ordered Hf0.5Ti0.5GeSi [C2, #5] by PBE → lattice constant a 5.049 Å, lattice constant b 8.645 Å, lattice constant c 5.109 Å, density 7.324 g/cm³, mean distance to the nearest neighbour 2.643 Å, β of the conventional cell 119.5 °
CuAu-ordered AlGaN2 [P-4m2], Zn substituting for Al, 1 in 8 by PBEsol (remark: doubtful) → net spin moment of the cell 0.339 μB, largest spin moment on one atom 0.038 μB
Ba3Al2Si2, (010) film, about 10 Å thick, with Ca for the outermost Ba by PBE → work function 2.83 eV
ZnAl6SiN8 [Pm], neutral N vacancy (site 5 of 6), 32-atom cell by r2SCAN → net spin moment of the cell 1 μB, largest spin moment on one atom 0.079 μB